First-principles data

## monoclinic Cl6NaNpTl2 [C2/m]
r²SCAN+U results
mean Bader charge (Na): 0.89 e
mean Bader charge (Tl): 0.79 e
mean Bader charge (Np): 2.10 e
mean Bader charge (Cl): -0.76 e